Computed values

Within PET-OMat-S (machine-learned potential), NbHf₃C₂Si₂ [P3m1, no. 156] is found to have a shear modulus (Hill average) of 101.4 GPa, a Young's modulus (Hill average) of 253.8 GPa, an elastic constant C11 of 269.1 GPa, an elastic constant C12 of 101.2 GPa, an elastic constant C13 of 121.0 GPa and an elastic constant C33 of 317.9 GPa. Within SevenNet-l3i5 (machine-learned potential), CuPdIrTi [F4̄3m, no. 216] is found to have a shear modulus (Hill average) of 30.06 GPa, a Young's modulus (Hill average) of 85.44 GPa, an elastic constant C11 of 192.9 GPa, an elastic constant C12 of 174.1 GPa, an elastic constant C44 of 61.99 GPa and a Poisson's ratio (Hill average) of 0.421. Within PET-OMat-S (machine-learned potential), Ca2Ru4B2Sn3Si [I4mm] is found to have a shear modulus (Hill average) of 60.70 GPa, a Young's modulus (Hill average) of 154.0 GPa, a highest zone-centre vibration of the computed cell of 653.9 cm⁻¹, an energy of mixing from CaRu2BSi2 and CaRu2BSn2 in the P4/mmm structure of 6.639 meV/atom, a Poisson's ratio (Hill average) of 0.269 and a longitudinal speed of sound in a polycrystal of 5.274 km/s. Within DFT-PBEsol, AgMgCl₃ [R3̄, no. 148] is found to have a shear modulus (Hill average) of 7.26 GPa, a Young's modulus (Hill average) of 20.64 GPa, an elastic constant C11 of 68.61 GPa, an elastic constant C12 of 41.26 GPa and an elastic constant C13 of 34.10 GPa. Co2ZnSi [Cmmm] was studied in SevenNet-0 (machine-learned potential), where its shear modulus (Hill average) equals 65.39 GPa, its Young's modulus (Hill average) equals 179.2 GPa, its elastic constant C11 equals 310.6 GPa, its elastic constant C12 equals 212.5 GPa, its elastic constant C13 equals 210.4 GPa and its elastic constant C33 equals 231.7 GPa. Within PBEsol+D3, H3SBr [R3m] (remark: doubtful: it relaxed to a cell whose proportions differ from the given one's by over 8%) is found to have a shear modulus (Hill average) of 11.55 GPa, a Young's modulus (Hill average) of 30.26 GPa, an elastic constant C11 of 62.17 GPa, an elastic constant C12 of 20.56 GPa, an elastic constant C13 of 19.75 GPa and an elastic constant C33 of 23.94 GPa. CsPbI3 [Cmcm] was studied in PET-OMAD-S (machine-learned potential), where its shear modulus (Hill average) equals 5.62 GPa, its Young's modulus (Hill average) equals 14.78 GPa, its Poisson's ratio (Hill average) equals 0.315, its longitudinal speed of sound in a polycrystal equals 1.957 km/s, its transverse speed of sound in a polycrystal equals 1.017 km/s and its elastic Debye temperature equals 95.95 K. Within MACE-MPA-0 (machine-learned potential), InCsBr₃ [R3̄, no. 148] is found to have a shear modulus (Hill average) of 5.04 GPa, a Young's modulus (Hill average) of 13.47 GPa, an elastic constant C11 of 19.56 GPa, an elastic constant C12 of 11.41 GPa, an elastic constant C13 of 10.61 GPa and an elastic constant C33 of 18.48 GPa.